First-principles data

1T-PtTe2, neutral vacancy on the Te sublattice, 27-atom cell, Pt-rich growth conditions by PBE → energy of formation 0.8 eV
Pt2SSe3 (P-3m1), neutral vacancy on the Se sublattice (site 2 of 3), pure-element reservoirs, 36-atom supercell by SevenNet-l3i5 (machine-learned potential) (remark: doubtful: it includes the strain energy of another functional's geometry) → energy of formation 0.8 eV
Zn3LaSi2 (P6/mmm), neutral vacancy on the Si sublattice, pure-element reservoirs, 36-atom supercell by PBEsol → energy of formation -0.1 eV
AlGa4InN6 (P3m1), neutral vacancy on the Ga sublattice (site 1 of 4), pure-element reservoirs, 36-atom supercell by SevenNet-l3i5 (machine-learned potential) → energy of formation 6.9 eV
VTiC2 (R-3m), neutral native C interstitial, pure-element reservoirs, 28-atom supercell by PBE → energy of formation 3.0 eV
B1 PbSe, neutral vacancy on the Se sublattice, 32-atom cell, Pb-rich growth conditions by PBE (remark: doubtful) → energy of formation 1.0 eV
Cu4O3 (I4_1/amd), neutral vacancy on the O sublattice (site 1 of 2), 28-atom cell, Cu-rich growth conditions by SevenNet-0 (machine-learned potential) → energy of formation 0.7 eV
TaSn2S3Se3, neutral Se vacancy (site 1 of 3) in a sheet, 27-atom cell, from the pure elements by PBE → energy of formation 1.1 eV
Zr2As3Se (P4mm), neutral vacancy on the As sublattice (8-fold site), pure-element reservoirs, 24-atom supercell by optB88-vdW (remark: doubtful: it includes the strain energy of another functional's geometry) → energy of formation 0.3 eV
β-Fe2BaS4 (I4/m), neutral vacancy on the Ba sublattice, pure-element reservoirs, 28-atom supercell by SCAN (remark: doubtful: it includes the strain energy of another functional's geometry) → energy of formation 7.1 eV
ZnCdS2 (P-4m2), neutral Zn-on-Cd antisite, pure-element reservoirs, 32-atom supercell by r²SCAN → energy of formation -0.3 eV
AlCuTa (Amm2), neutral vacancy on the Al sublattice (next to 2 Al, 4 Cu and 6 Ta), pure-element reservoirs, 36-atom supercell by r²SCAN → energy of formation 3.4 eV
MoW3Se5Te3 (P3m1), neutral Se-on-Te antisite (site 2 of 3), pure-element reservoirs, 36-atom supercell by MACE-MPA-0 (machine-learned potential) (remark: doubtful: it includes the strain energy of another functional's geometry) → energy of formation -0.9 eV
NiPdSi2 (Pmn2_1), neutral N interstitial, pure-element reservoirs, 32-atom supercell by r²SCAN (remark: doubtful: it includes the strain energy of another functional's geometry) → energy of formation 1.7 eV
AlB2-type TiB2 (P6/mmm), neutral H interstitial, 24-atom cell, Ti-rich by rSCAN (remark: doubtful: it includes the strain energy of another functional's geometry) → energy of formation 1.5 eV
Ge3C (P3m1), neutral Ge-on-C antisite (site 1 of 2), 32-atom cell, Ge-rich by LDA (remark: doubtful: it includes the strain energy of another functional's geometry) → energy of formation 0.3 eV